Within r2SCAN, Ag2CuAlO4 (P2/m) is found to have a hull distance of 0.0 meV per atom, a crystal binding energy relative to isolated atoms of 4.42 eV/atom and a ρ of 6.78 g/cc.